Calculated properties

formula  theory  remark  result
PtIn<sub>2</sub>(110)/cubic CdSe(110) junction  r2SCAN+rVV10  this method failed a lab check: work of separation  work of separation 0.99 J/m²
AgMg(110) bonded to B-terminated aluminium diboride-type NbB<sub>2</sub>(0001)  r2SCAN+rVV10  -  work of separation 2.60 J/m²; work of adhesion (at most twice the metal's surface energy) 2.18 J/m²; contact angle 0 degrees; spacing 2.01 Å
MgO(100)/K<sub>2</sub>HgO<sub>2</sub>(001) junction  r2SCAN+rVV10  -  work of separation 0.27 J/m²; shortest distance across 2.61 Å; interface dipole 1.41 eV
Pm-3m TbZn(110) on P-3m1 Ta2C(01-11)  r2SCAN+rVV10  -  work of separation 2.95 J/m²; shortest distance across 2.09 Å; contact potential -0.95 eV